Simulation summary

With PET-OMat-S (machine-learned potential), we obtain for Ag2Cu3NiSn2 (#6) a formation energy of 0.02 eV/atom.
With DFT (PBEsol), we obtain for cubic ZnIn2S4 (Fd-3m) a formation energy of -0.67 eV/atom.
Calculations on CaZn2Sb2 (#164) with LAK (remark: doubtful: it includes the strain energy of another functional's geometry) yield a formation energy of -0.48 eV/atom.
Experimentally, IrO2 (P42/mnm) has a formation enthalpy of -250 kJ/mol. Calculations on fluorite-type IrO2 with DFT (PBEsol) yield a formation energy of -0.47 eV/atom.
With DFT (PBE), we obtain for Cs4SnPBr3 (#187) a formation energy of -1.17 eV/atom.
With r2SCAN+rVV10, we obtain for LaYCu2Sb4 (#99) (remark: doubtful: it includes the strain energy of another functional's geometry) a formation energy of -0.78 eV/atom.
With DFT (PBE), we obtain for an atomically thin sheet of W4Se7S (remark: doubtful: it includes the strain energy of another functional's geometry) a formation energy of -0.49 eV/atom.
Calculations on Pd4GeSi (P-6m2) with DFT (PBEsol) yield a formation energy of -0.50 eV/atom.
Calculations on HfNbO4 (#166) with DFT (PBEsol) (remark: doubtful: it includes the strain energy of another functional's geometry) yield a formation energy of -3.16 eV/atom.
Calculations on Cd2Zn2S3Te (#156) with PET-OMat-S (machine-learned potential) yield a formation energy of -0.57 eV/atom.
Calculations on Y2Sc3N5 (#166) with AM05 yield a formation energy of -2.07 eV/atom.
Calculations on BiSbTe3 (#160) with MACE-MPA-0+D3(BJ) (machine-learned potential) yield a formation energy of -0.20 eV/atom.
With DFT (LDA), we obtain for SnMo2ReS8 (#156) (remark: doubtful: it includes the strain energy of another functional's geometry) a formation energy of -0.79 eV/atom.
Calculations on NbWGeSi3 (Amm2) with PW91 yield a formation energy of -0.27 eV/atom.
Calculations on Ti5SiC6 (P31m) with revTPSS (remark: doubtful: it includes the strain energy of another functional's geometry) yield a formation energy of -0.48 eV/atom.
With SevenNet-l3i5 (machine-learned potential), we obtain for Nb3N5 (#63) a formation energy of -0.81 eV/atom.
With PBE+D3, we obtain for Ga2AlAs2Sb (Cm) (remark: doubtful: it includes the strain energy of another functional's geometry) a formation energy of -0.30 eV/atom.
Experimentally, LiHS (phase not stated) has a formation enthalpy of -254.4 kJ/mol. With AM05, we obtain for LiHS (#40) a formation energy of -0.78 eV/atom.
With DFT (PBE), we obtain for CaPbRu2O6 (#121) (remark: doubtful) a formation energy of -1.39 eV/atom.
With PBE+U, we obtain for K2CoVF8 (#67) a formation energy of -2.92 eV/atom.
With DFT (r2SCAN), we obtain for cubic PbMoO3 (remark: doubtful: it includes the strain energy of another functional's geometry) a formation energy of -1.75 eV/atom.
With PET-OMat-S+D3(BJ) (machine-learned potential), we obtain for MgCdSn2P4 (#82) a formation energy of -0.19 eV/atom.
Calculations on TiSi2O6 (#21) with optB88-vdW yield a formation energy of -2.94 eV/atom.
Calculations on W2PtNi (#47) with SevenNet-l3i5 (machine-learned potential) yield a formation energy of -0.09 eV/atom.
Calculations on HfTaC2 (P4/mmm) with DFT (PBEsol) yield a formation energy of -0.85 eV/atom.
With DFT (r2SCAN), we obtain for Sc2LaAlO6 (#146) a formation energy of -3.68 eV/atom.
With r2SCAN+D3(BJ), we obtain for YScInN3 (#156) a formation energy of -1.40 eV/atom.
Measurements on NiCl2 (R-3m) find a formation enthalpy of -75.5 kcal/mol (298 K). Calculations on NiCl2 (#225) with DFT (r2SCAN) (remark: doubtful: it includes the strain energy of another functional's geometry) yield a formation energy of -0.29 eV/atom.
Calculations on BaCaCd2O4 (P4/mmm) with DFT (PBEsol) yield a formation energy of -1.75 eV/atom.
With DFT (PBE), we obtain for Al4HfZrC5 (#160) a formation energy of -0.45 eV/atom.
With rev-vdW-DF2, we obtain for Ge2PtS4Se2 (#164) a formation energy of -0.30 eV/atom.
With r2SCAN+rVV10, we obtain for Hf2NbCN2 (#44) (remark: doubtful: it includes the strain energy of another functional's geometry) a formation energy of -1.60 eV/atom.